compound	space group	system	method	result
TiNbMo6	Amm2	neutral Mo vacancy (site 4 of 4), 32 atoms/cell	r²SCAN	DOS near E_F (about ±0.4 eV) 0.704 states/eV per atom
Ta3CN2	P-6m2	-	vdW-DF3-opt2	DOS near E_F (about ±0.4 eV) 0.380 states/eV per atom
NiAs-type ScTe	-	Sc-site Mn, site fraction 1/18	HSE	DOS near E_F (about ±0.4 eV) 0.511 states/eV per atom; DOS spin polarization near E_F -2.47 %; largest on-site spin moment 4.506 μ_B
MnCu2Ge	Cmcm	-	GGA-PBEsol	DOS near E_F (about ±0.4 eV) 0.506 states/eV per atom; DOS spin polarization near E_F -14.93 %; largest on-site spin moment 2.945 μ_B; E_mix (ref. Mn3Ge and Cu3Ge, both P63/mmc) 53.80 meV/atom
La3RhPt2In3	P31m	In-site Al, site fraction 1/9	GGA-PBEsol	DOS near E_F (about ±0.4 eV) 0.661 states/eV per atom
Zr3Ta3Al2C4	P3m1	Ge substituting for Al (next to 6 Al, 3 Ta and 3 Zr), 1 in 6	GGA-PBEsol	DOS near E_F (about ±0.4 eV) 0.309 states/eV per atom
Sc4RhPd2Ga	R-3m	-	HSE	DOS near E_F (about ±0.4 eV) 0.422 states/eV per atom
Ca3Pt8In	Cm	Ca-site Na (next to 4 Ca and 12 Pt), site fraction 1/9	GGA-PBEsol	DOS near E_F (about ±0.4 eV) 0.445 states/eV per atom